{"formula": "cubic Y2O3", "sg": "Ia-3", "case": "Ru substituting for Y (Ru_Y), at the 8a Wyckoff position with 6 O nearest neighbours, average distance 2.28 Å", "xc": "DFT-r2SCAN", "nearest-neighbour Ru–O distance, charge state +3 [Å]": 1.95, "distance of the Ru atom from the lattice site, charge +3 [Å]": 0.00, "nearest-neighbour Ru–O distance, charge state -1 [Å]": 2.25, "distance of the Ru atom from the lattice site, charge -1 [Å]": 0.00, "nearest-neighbour Ru–O distance, charge state -3 [Å]": 2.16, "distance of the Ru atom from the lattice site, charge -3 [Å]": 1.14}
{"formula": "clean Ru(0001)", "case": "reaction Ru(C6H6)(chd) → C12H13Ru* + H* (by C-H scission; Ru(C6H6)(chd) = (benzene)(1,3-cyclohexadiene)ruthenium) at a full inhibitor layer of aniline (bound by aniline → C6H6N* + ½ H2; 1.9 per nm²), 1.57 nm² surface unit cell", "xc": "rev-vdW-DF2//r2SCAN+rVV10", "remark": "not checked against measurements; a spectator ligand has slipped on or left its metal; an unconfirmed saddle; the top may be a constrained point on the way into the layer", "apparent barrier (transition state vs. separated reactants) [eV]": 0.18, "E_TS − E_IS, with the adsorbed state as initial state (IS) [eV]": 1.05, "transition-state energy difference between the inhibited and uninhibited surfaces (inhibited − uninhibited, each at its best site) [eV]": 2.80}
{"formula": "CdI2-type HfS2", "case": "O substituting for S (O_S), chemical potentials referenced to the elemental phases", "xc": "r2SCAN+rVV10 with HSE06 band edges", "remark": "not checked against measurements", "formation energy (E_F = E_g/2) [eV]": -2.41, "lowest-formation-energy charge state at midgap [e]": 0.00}
{"formula": "reaction Al(CH3)3(g) + SiH2Cl2(g) → Al(SiHCl2)(CH3)2(g) + CH4(g)", "xc": "ωB97M-V//ωB97X-D3(BJ)", "remark": "not checked against measurements", "enthalpy of reaction at 298 K [kJ mol⁻¹]": -1.8, "ΔG of reaction at 100 °C and 1 bar [kJ mol⁻¹]": -0.2, "ΔG of reaction at 200 °C and 1 bar [kJ mol⁻¹]": 1.0, "ΔG of reaction at 300 °C and 1 bar [kJ mol⁻¹]": 2.4, "ΔG of reaction at 400 °C and 1 bar [kJ mol⁻¹]": 4.0}